Simulation summary

DFT (PBEsol) gives structurally amorphous Ru45Mo30N25 (melt-quenched) (remark: a learned potential made the glass) a density of 10.2 g/cm³.

r2SCAN+rVV10 predicts that tetragonal (P42/nmc) HfO2 with Li on 6.25% of the cation sites and compensating vacancies on 4.69% of the O sites (stress-free, one quasi-random Hf30Li2O61 cell) (remark: the tetragonal cell is distorted, and is tetragonal only on average) has a density of 10.010 g/cm³ and an effective polar phonon frequency of 224 cm-1.

r2SCAN+rVV10 gives tetragonal P42/nmc ZrO2 with Y and V substituting 6.25% and 6.25% of the cations, respectively (stress-free, one quasi-random Zr28Y2V2O64 cell) a density of 5.917 g/cm³ and an effective polar phonon frequency of 244 cm-1.

DFT (PBEsol) predicts that random vacancies on the Ti sublattice of Si3 Ti5 in #193 (6.2 per 100 lattice sites, or 10% of the Ti sites, begun with parallel moments) (remark: relaxed without spin) has a density of 4.19 g/cm³ and a volume change from the perfect crystal with as many sites (uncertain by 0.5 points or more) of -1.4 %.

rev-vdW-DF2 gives solid Al(hfac)(Me)2 (molecular crystal, space group I41/a, 8 formula units per primitive cell, hypothetical packing copied from the In analogue, an ordered model of a disordered crystal) a density of 1.602 g/cm³, a lattice constant a of 20.308 Å and a lattice constant c of 10.619 Å.

rev-vdW-DF2 predicts that solid Dy(C10H10F7O2)3(bipy) (C10H10F7O2 has SMILES CC(C)(C)C(=O)C=C([O-])C(F)(F)C(F)(F)C(F)(F)F) (molecular crystal, space group P21/c, 4 formula units per primitive cell) has a density of 1.738 g/cm³ and a lattice constant along the unique axis of 20.413 Å.

r2SCAN+rVV10 predicts that Ba-doped monoclinic Hf0.25Zr0.75O2 (P21/c) with Ba on 3.12% of cation sites and charge-compensating vacancies on 1.56% of O sites (stress-free, one quasi-random Zr24Hf7BaO63 cell) has a density of 6.784 g/cm³ and an effective polar phonon frequency of 340 cm-1.

r2SCAN+rVV10 gives wurtzite GaN with 25% Sr and 25% Ti on the cation sublattice (stress-free, one quasi-random Ga24Sr12Ti12N48 cell) a density of 5.098 g/cm³, an effective polar phonon frequency (perpendicular to c) of 465 cm-1 and an effective polar phonon frequency (along c) of 403 cm-1.

DFT (PBEsol) predicts that chlorine atoms randomly occupying aluminum lattice sites in tetragonal CuAl2 in I4/mcm (c = 6.2/100 per lattice site, or 9% relative to Al sites only) (remark: the lattice partly rebuilt itself on relaxing) has a density of 4.36 g/cm³ and a volume change from the perfect crystal with as many sites (uncertain by 0.5 points or more) of 4.3 %.

r2SCAN+rVV10 predicts that tetragonal P42/nmc ZrO2 with Sr and Nb substituting 3.12% and 6.25% of the cations, respectively (stress-free, one quasi-random Zr29Nb2SrO64 cell) has a density of 6.060 g/cm³ and an effective polar phonon frequency of 225 cm-1.

DFT (PBEsol) predicts that randomly placed Ta atoms on Sc sites in Al3Sc in Pm-3m (12.0 per 100 lattice sites, or 48% of the Sc sites) has a density of 4.88 g/cm³ and a volume change from the perfect crystal with as many sites (uncertain by 0.5 points or more) of -4.0 %.

DFT (PBEsol) predicts that randomly distributed W_Ni substitutional defects in Ni1 Si1 in #62 (12.0 per 100 lattice sites, or 24% of the Ni sites) (remark: a cell changed shape, which a film might not allow) has a density of 7.65 g/cm³ and a volume change from the perfect crystal with as many sites (uncertain by 0.5 points or more) of 7.1 %.

r2SCAN+rVV10 gives P21/c HfO2 with 3.12% of the cations replaced by La and 3.12% by P (stress-free, one quasi-random Hf30LaPO64 cell) a density of 9.716 g/cm³ and an effective polar phonon frequency of 329 cm-1.

DFT (PBEsol) predicts that randomly distributed S_Mo substitutional defects in Mo in #229 (6.0 per 100 lattice sites) has a density of 10.2 g/cm³ and a volume change from the perfect crystal with as many sites (uncertain by 0.5 points or more) of -1.2 %.

rev-vdW-DF2 predicts that solid Ga2(C11H23NO3)2(Me)2 (C11H23NO3 has SMILES COCCN(CC(C)(C)[O-])CC(C)(C)[O-]) (molecular crystal, space group P-1, 1 formula unit per primitive cell, hypothetical packing copied from the Al analogue) has a density of 1.460 g/cm³ and a lowest optical phonon wavenumber at Γ of 58 cm-1.

r2SCAN+rVV10 predicts that Pca21 Hf0.5Zr0.5O2 with Se replacing 1.56% of the anions (stress-free, one quasi-random Hf16Zr16O63Se cell) has a density of 8.257 g/cm³ and an effective polar phonon frequency of 303 cm-1.

DFT (PBEsol) gives randomly distributed Nb_Al substitutional defects in Al in #225 (5.8 per 100 lattice sites) a density of 3.16 g/cm³ and a volume change from the perfect crystal with as many sites (uncertain by 0.5 points or more) of -0.1 %.

rev-vdW-DF2 predicts that solid Hf(C14H25N2)2(NMe2)2 (C14H25N2 has SMILES CC(=NC1CCCCC1)[N-]C1CCCCC1) (molecular crystal, space group P21/c, 4 formula units per primitive cell, hypothetical packing copied from the Zr analogue) has a density of 1.419 g/cm³ and a lattice constant along the unique axis of 31.806 Å.

DFT (PBEsol) gives randomly distributed Pt_Co substitutional defects in Co1 Si2 in #225 (12.1 per 100 lattice sites, or 36% of the Co sites) a density of 6.67 g/cm³ and a volume change from the perfect crystal with as many sites (uncertain by 0.5 points or more) of 9.1 %.